First-principles data

compound & system & theory & remark & result \\
\hline
Si2 adsorbed on Si-terminated NbSi2(10-12) & - & rev-vdW-DF2 & - & net Bader charge on the adsorbate -0.19 e; work function change on adsorption (one adsorbate per 1.53 nm²) -0.05 eV; highest harmonic wavenumber of the adsorbate 449 cm-1 \\
RhCp(CO)2 adsorbed on Rh(111) precovered with 5.1 H per nm² & A = 1.57 nm² & rev-vdW-DF2 & - & net Bader charge on the adsorbate -0.05 e; work function change on adsorption -0.65 eV; highest harmonic wavenumber of the adsorbate 3163 cm-1 \\
SiMe3Cl adsorbed on fluorinated β-Ga2O3(010), with 2.9 terminal F and 8.7 bridging F per nm² & coverage 0.73 per nm², intact & r2SCAN+rVV10 & the surface is metastable, as it has a lower form; at best metastable, as a reacted form is lower in r2SCAN+rVV10 & net Bader charge on the adsorbate 0.18 e; vacuum level shift on adsorption -1.05 eV \\
SiH$_3$(NiPr$_2$) on α-quartz SiO$_2$(0001) with 9.7 geminal silanols per nm² & molecularly adsorbed at 0.70 per nm² & r2SCAN+rVV10 & - & net Bader charge on the adsorbate 0.10 e; vacuum level shift on adsorption -0.72 eV \\
CF$_2$ adsorbed at a hydroxylated wurtzite ZnO(0001) surface bearing 5.6 OH in bridging sites per nm² & molecularly adsorbed at 0.92 per nm² & r2SCAN+rVV10 & the slab has an unscreened polarization field; at best metastable, as a reacted form is lower in r2SCAN+rVV10; a bond of the surface opens & net Bader charge on the adsorbate -0.07 e; vacuum level shift on adsorption 0.65 eV \\
HF/NiSi(010), clean surface, Pnma setting (b shortest) & molecularly adsorbed at 0.89 per nm² & r2SCAN+rVV10 & the thin slab distorts; the surface is metastable, as it has a lower form; at best metastable, as a reacted form is lower in r2SCAN+rVV10 & net Bader charge on the adsorbate -0.07 e; work function change on adsorption 0.04 eV \\
atomic Cl adsorbed on fluorinated anatase TiO2(101), with 5.2 terminal F and 5.2 bridging F per nm² & adsorbate loading of 0.86 per nm² & r2SCAN+rVV10 & - & net Bader charge on the adsorbate 0.01 e; vacuum level shift on adsorption 0.02 eV; magnitude of the adsorbate's Hirshfeld spin moment 0.96 μB \\
InMe3 adsorbed on θ-TaN(0001), with a full layer of NH in the places of the next N & coverage 1.12 per nm², intact & r2SCAN+rVV10 & an idealized termination & net Bader charge on the adsorbate -0.01 e; work function change on adsorption 0.47 eV \\
EtSH adsorbed on Si(111), with one H on each top Si atom & molecularly adsorbed at 0.87 per nm² & r2SCAN+rVV10 & - & net Bader charge on the adsorbate 0.00 e; vacuum level shift on adsorption 0.09 eV \\
atomic Cl adsorbed on fluorinated hexagonal La2O3(0001), with 15.0 F per nm² & adsorbate loading of 0.83 per nm² & r2SCAN+rVV10 & one of several forms of this termination; the surface is metastable, as it has a lower form & net Bader charge on the adsorbate -0.72 e; vacuum level shift on adsorption 0.22 eV; magnitude of the adsorbate's Hirshfeld spin moment 0.00 μB \\
OH adsorbed on hydroxylated monoclinic HfO2(001), with 7.6 bridging OH per nm² & coverage 0.95 per nm², intact & r2SCAN+rVV10 & - & net Bader charge on the adsorbate -0.41 e; vacuum level shift on adsorption -0.15 eV; magnitude of the adsorbate's Hirshfeld spin moment 0.42 μB \\
NH adsorbed on Mo(110) & - & rev-vdW-DF2 & - & net Bader charge on the adsorbate -0.93 e; work function change on adsorption (one adsorbate per 1.12 nm²) -0.23 eV; highest harmonic wavenumber of the adsorbate 3360 cm-1 \\
Rh(C2H5)F2 adsorbed on Al/Rh-terminated RhAl(110) & - & rev-vdW-DF2 & - & net Bader charge on the adsorbate -1.15 e; work function change on adsorption (one adsorbate per 1.01 nm²) -0.34 eV; highest harmonic wavenumber of the adsorbate 3018 cm-1 \\
SiHI2 adsorbed on Co/Si-terminated CoSi(100) & - & rev-vdW-DF2 & - & net Bader charge on the adsorbate -0.06 e; work function change on adsorption (one adsorbate per 1.17 nm²) -0.15 eV; highest harmonic wavenumber of the adsorbate 1586 cm-1 \\
Ir(211) with adsorbed Ir(CH$_2$CHCH$_2$)$_2$(CH$_2$CCH$_2$) & - & rev-vdW-DF2 & - & net Bader charge on the adsorbate -0.40 e; work function change on adsorption (one adsorbate per 1.82 nm²) -0.74 eV; highest harmonic wavenumber of the adsorbate 3016 cm-1 \\
CF$_3$COOH at the β-Si$_3$N$_4$(0001) surface with F and NH densities of 6.0 and 6.0 per nm² & molecularly adsorbed at 0.67 per nm² & r2SCAN+rVV10 & - & net Bader charge on the adsorbate 0.00 e; vacuum level shift on adsorption 0.00 eV \\
atomic carbon adsorbed on ruthenium (0001) with CN preadsorbed at 3.9 per nm² & A = 1.02 nm² & rev-vdW-DF2 & - & net Bader charge on the adsorbate -0.56 e; work function change on adsorption 0.11 eV; highest harmonic wavenumber of the adsorbate 615 cm-1 \\
CH$_3$CCHC(CH$_3$)O/CoAl(110) with mixed Al/Co termination & - & rev-vdW-DF2 & - & net Bader charge on the adsorbate -1.75 e; work function change on adsorption (one adsorbate per 0.91 nm²) -0.82 eV; highest harmonic wavenumber of the adsorbate 3026 cm-1 \\
AlCl3 adsorbed on 4H-SiC(0001), with one OH on each top Si atom & coverage 1.02 per nm², intact & r2SCAN+rVV10 & an idealized termination & net Bader charge on the adsorbate 0.15 e; vacuum level shift on adsorption 1.80 eV \\
CoCp2 adsorbed on fluorinated α-Al2O3(0001), with 15.3 bridging F per nm² & coverage 0.73 per nm², intact & r2SCAN+rVV10 & - & net Bader charge on the adsorbate 0.02 e; vacuum level shift on adsorption 0.00 eV; magnitude of the adsorbate's Hirshfeld spin moment 1.00 μB \\
C$_2$H$_4$ adsorbed on a freestanding MoS$_2$ monolayer with one S vacancy per 16 top-layer S sites & molecularly adsorbed at 0.72 per nm² & r2SCAN+rVV10 & - & net Bader charge on the adsorbate 0.00 e; vacuum level shift on adsorption -0.01 eV \\
methanol adsorbed on clean TiN(100) & molecularly adsorbed at 0.86 per nm² & r2SCAN+rVV10 & the program warned about an electronic state & net Bader charge on the adsorbate -0.02 e; work function change on adsorption -0.42 eV \\
Pt(111) with adsorbed CH$_3$CO & - & rev-vdW-DF2 & - & net Bader charge on the adsorbate -0.02 e; work function change on adsorption (one adsorbate per 1.29 nm²) -0.57 eV; highest harmonic wavenumber of the adsorbate 3046 cm-1 \\
WF6 adsorbed on bare NiAl(110) & coverage 1.08 per nm², intact & r2SCAN+rVV10 & partly dissociated, with a bond stretched by over 18%; at best metastable, as a reacted form is lower in r2SCAN+rVV10 & net Bader charge on the adsorbate -2.00 e; work function change on adsorption 0.78 eV; magnitude of the adsorbate's Hirshfeld spin moment 0.77 μB \\
ethanol/Ti(0001) adsorption system with a clean substrate surface & molecularly adsorbed at 0.84 per nm² & r2SCAN+rVV10 & the slab's magnetism is unchecked; the slab's magnetism is probably much exaggerated; at best metastable, as a reacted form is lower in r2SCAN+rVV10; some Bader basins are ill defined & net Bader charge on the adsorbate -0.13 e \\
CH3N adsorbed on Si-terminated TiSi(210) (axes b < c < a) & - & rev-vdW-DF2 & - & net Bader charge on the adsorbate -1.29 e; work function change on adsorption (one adsorbate per 0.97 nm²) -0.34 eV; highest harmonic wavenumber of the adsorbate 2972 cm-1 \\
MoHCp adsorbed on Mo/Si-terminated tetragonal MoSi2(110) & - & rev-vdW-DF2 & - & net Bader charge on the adsorbate -0.25 e; work function change on adsorption (one adsorbate per 1.25 nm²) -0.47 eV; highest harmonic wavenumber of the adsorbate 3148 cm-1 \\
iPrOH adsorbed on bare Ge(100), with buckled dimers (p(2×2)) & molecularly adsorbed at 0.78 per nm² & r2SCAN+rVV10 & - & net Bader charge on the adsorbate 0.03 e; vacuum level shift on adsorption -0.56 eV \\
Ni(cyclo[CCHCHCHCH]) adsorbed on Si-terminated NiSi2(111) & - & rev-vdW-DF2 & some starts fell apart, so it may be short-lived & net Bader charge on the adsorbate -0.76 e; work function change on adsorption (one adsorbate per 1.15 nm²) -0.45 eV; highest harmonic wavenumber of the adsorbate 3151 cm-1 \\
(CH$_3$)$_3$CN adsorbed on the (110) facet of Mo$_3$Si with Si as the terminating layer & - & rev-vdW-DF2 & - & net Bader charge on the adsorbate -1.17 e; work function change on adsorption (one adsorbate per 1.35 nm²) -0.42 eV; highest harmonic wavenumber of the adsorbate 3015 cm-1 \\
AlMe2(OiPr) adsorbed on bare Ni(111) & coverage 1.20 per nm², intact & r2SCAN+rVV10 & at best metastable, as a reacted form is lower in r2SCAN+rVV10 & net Bader charge on the adsorbate 0.39 e; work function change on adsorption -0.66 eV; magnitude of the adsorbate's Hirshfeld spin moment 0.03 μB \\
CH4 adsorbed on Si0.5Ge0.5(100), with OH on each dimer's Si and H on its Ge, on alternate sides of the row & coverage 0.82 per nm², intact & r2SCAN+rVV10 & one random arrangement of the alloy & net Bader charge on the adsorbate 0.00 e; vacuum level shift on adsorption 0.03 eV \\